Simulation summary

compound; space group; system; theory; remark; result
LaF3(0001); -; ligand transfer F* + In(CH3)3 → CH3* + InF(CH3)2, which hands CH3 to a top La atom (originally bonded to 9 F), A = 1.33 nm² per surface cell; ωB97M-V//r²SCAN+rVV10; "r2SCAN+rVV10 missed its lab check on barriers; a higher saddle may lie on the way; no saddle was found"; overall barrier (largest rise from any state to a later one, desorption included) 2.79 eV
amorphous In-Ga-O with In:Ga = 3:1; -; Ga atom (bonded to 4 O at 1.82 to 1.87 Å), no defects, quench #4; HSE06 on r²SCAN geometries; "such values missed their lab check; a learned potential made the glass"; quadrupole coupling C_Q of ⁷¹Ga 9.6 MHz
reaction Ni(CH3C(CH2)CH3)(tmeda)Cl* → Ni(tmeda)Cl* + CH3C(CH2)CH3* on Al/Ni-terminated NiAl(110); -; tmeda: tetramethylethylenediamine; r²SCAN+rVV10//rev-vdW-DF2; this method puts whole depositions too far uphill; reaction energy (each species adsorbed separately) -0.77 eV
hydroxylated monoclinic ZrO2(-111) surface (4.5 bridging OH/nm²); -; "surface O atom (bonded to Zr, and to Zr of the adsorbate; accepting an H bond from O; 0.4 Å above the adsorbate-free surface's top heavy atom) beside the adsorbed product of the step O-Zr(NMe2)3* + O3 → O-Zr(NMe2)2(NMeCH2-OOOH)* (earlier: Zr(NMe2)4 binds at O-H and loses NMe2 as HNMe2), 0.75 nm⁻² coverage"; r²SCAN on r²SCAN+rVV10 geometries; the product may have lower forms; "Bader charge of O (ground state) -1.24 e; Bader charge of O (with the core hole, counting its charge) -0.77 e"
monoclinic HfO2(010) sandwiched between TiN(001) electrodes with an excess of 3.7 O atoms/nm²; -; "Ti atom (bonded to 5 N at 2.03 to 2.13 Å and 1 O at 2.14 Å; bonded to the added O; 2.2 Å into the electrode from the electrode's outer plane) at interstitial O (2.3 Å into the electrode from the electrode's outer plane) in a stack"; PBEsol ΔSCF on r²SCAN geometries; "atoms' shifts narrowly missed their lab check; one small model of the interface; includes a wider rearrangement of the stack; atoms move off their sites"; "core-level Ti 2p3/2 binding energy (from the Fermi level, calibrated to one measured line) 455.63 eV; core-level Ti 2p binding-energy shift (relative to the mean line inside the electrode without the defect) 0.20 eV; initial-state part of the Ti 2p shift (relative to the mean line inside the electrode without the defect) 0.28 eV; final-state (screening) part of the Ti 2p shift (relative to the mean line inside the electrode without the defect) -0.08 eV"
XeF2 adsorbed on silanol-terminated α-cristobalite SiO2(101), 4.9 single (non-geminal) silanols per nm²; -; coverage 0.61 per nm², reacted: split into XeOHF (with OH from the surface, unbound) and F (on Si), 1 Xe-F bond opened; RPBE-D3//r²SCAN+rVV10; "the same calculation in r2SCAN+rVV10 missed its lab check; other products may be lower"; reactive adsorption energy from the gas (negative if exothermic) -0.69 eV
monoclinic HfO2; P21/c; interstitial H next to interstitial N, net spin 1 μB at charge -1 and 0 μB at charge -2, in a metastable form at charge -2; HISS + one-dimensional multiphonon theory with HSE06 coupling; "one charge is never the lowest (negative U); the same atoms are lower as another defect; other routes probably dominate; depends on where the coupling is taken; such values missed their lab check badly, and real capture can be far faster"; direct multiphonon capture cross-section at 300 K (electron capture at charge -1) 4.6e-21 cm²
the reaction Ru(Me-amd)2(CO)2* → Ru(Me-amd)2(CO)* + CO* on Ru(0001) precovered with 10.1 H per nm²; -; 1.59 nm² cell, Me-amd: N,N'-dimethylacetamidinate; rev-vdW-DF2; "this method missed its lab check on clean surfaces' barriers; the search may have missed a lower arrangement of the layer; any barrier to entering the layer is left out"; energy of the transition state relative to the gas-phase reactant -2.69 eV
H-passivated 4H-SiC(000-1) surface with bilayer steps; -; reaction H* + H* → H2(g) (recombinative desorption) at two neighbouring atoms of a step's edge (Si-H and Si-H), lateral cell area of 2.62 nm²; r²SCAN+rVV10; -; "H-H distance at the transition state (a bond that the reaction forms) 0.78 Å; Si-H distance at the transition state (a bond that the reaction breaks, shorter of two) 2.47 Å; Si-H distance at the transition state (a bond that the reaction breaks, longer of two) 2.50 Å; lower bound on the transition state's imaginary frequency 328 cm-1"
Mo; Im-3m; free-standing 1.42 nm thick (100) film, 9 atomic layers, 300 K, current along [001]; RPBE on rescaled r²SCAN geometries; not checked against measurements; "ballistic conductance per width (Fermi level shifted by -0.2 eV) 15.4 G₀/nm; ballistic conductance per width (Fermi level shifted by -0.1 eV) 15.9 G₀/nm; ballistic conductance per width (Fermi level shifted by +0.1 eV) 18.1 G₀/nm; ballistic conductance per width (Fermi level shifted by +0.2 eV) 17.3 G₀/nm"
low-density non-crystalline InGaZnO4 (mass density 4.75 g/cm³); -; Zn atom (bonded to 4 O at 1.93 to 2.04 Å), no defects, quench #4; LAK on r²SCAN geometries; "such values missed their lab check; a learned potential made the glass"; quadrupole coupling C_Q of ⁶⁷Zn 47.4 MHz
near-interface Ti_Zn plus H in an a-HfO2/a-InGaZn4O7 stack; -; 2.0 Å from interface 1 on the amorphous InGaZn4O7 side; r²SCAN; "one site in one model; binding against interstitial H probably comes from the glass's unlike sites, not an attraction; an unsure charge correction; not checked against measurements"; binding energy (positive if bound) relative to interstitial H 5.8 Å into the amorphous InGaZn4O7 (Fermi level at mid-gap of amorphous InGaZn4O7) 0.53 eV
gas-phase reaction Mg(dmap)2 + H2O → Mg(OH)(dmap) + Hdmap; -; dmap: 1-dimethylamino-2-propoxo; CCSD(T)//PBE0-D3(BJ); "not checked against measurements; the saddle lies below the separated products; the reactants first form a complex; the barrier from the reactants' complex may be much higher"; activation enthalpy at 298 K (one step, from separated reactants) -70.4 kJ/mol
bare, unpassivated (110) RuAl; -; Si atom (bonded to 2 H and 2 Cl) of intact adsorbed SiH2Cl2, 1.00 nm⁻² coverage; r²SCAN on r²SCAN+rVV10 geometries; at best metastable, as a reacted form is lower; "Bader charge of Si (ground state) 2.72 e; Bader charge of Si (with the core hole, counting its charge) 1.70 e; adsorbate's gain of Bader electrons with the core hole (which overstates the charge transfer) 0.73"
gaseous SiCpCl; -; name: chloro(cyclopentadienyl)silicon; binary-encounter-Bethe (BEB) theory on Hartree-Fock orbitals with an ωB97M-V threshold; not checked against measurements; "electron-impact ionization rate coefficient (Maxwellian electrons, kT = 2 eV) 7e-16 m³/s; electron-impact ionization rate coefficient (Maxwellian electrons, kT = 3 eV) 4.8e-15 m³/s; electron-impact ionization rate coefficient (Maxwellian electrons, kT = 5 eV) 2.8e-14 m³/s; electron-impact ionization rate coefficient (Maxwellian electrons, kT = 10 eV) 1.3e-13 m³/s"
dicobalt hexacarbonyl tert-butylacetylene adsorbed on bare Si(100), with buckled dimers (p(2×2)); -; molecular adsorption, coverage 0.42 nm⁻²; HSE06-D3//r²SCAN+rVV10; "the same calculation in r2SCAN+rVV10 missed its lab check; partly dissociated, with a bond stretched by over 18%"; adsorption energy (negative if bound) -2.50 eV